compound, space group, system, functional, result
orthorhombic ZrNbN₂, Imma, uniaxial strain ε = +0.5% along [100], PBEsol, computed VBM–CBM gap 0.0 eV
luzonite-type In₃GaAs₄, P4̄3m, ε_biax = -1.5% in the (001) plane, PBE, V/N 28 Å³/atom